Simulation summary

When aqueous-phase [Ru(C10H13N2O8)(H2O)] (octahedral, doublet, ligand bound by 2 amine N and 3 carboxyl O, protonated at carboxyl O; ligand, in any protonation state: ethylenediaminetetraacetate) is calculated with B3LYP-D4/C-PCM with no outer waters, the highest harmonic vibrational frequency is 3776 1/cm.